{"formula": "tarapacaite (potassium chromate(VI))", "xc": "rev-vdW-DF2", "theoretical direct band gap [eV]": 2.94}
{"formula": "Ga2Sn2S5", "sg": "Pna21", "xc": "DFT-PBEsol", "theoretical direct band gap [eV]": 1.48}
{"formula": "rutile manganese difluoride", "case": "using the r2SCAN+U-optimized structure", "xc": "r2SCANh", "theoretical direct band gap [eV]": 4.26, "lab value": "band gap 9.0 eV (rutile)"}
{"formula": "lawsonite (CaAl₂Si₂O₇(OH)₂·H₂O)", "sg": "Cmcm", "xc": "r2SCAN0", "theoretical direct band gap [eV]": 8.52}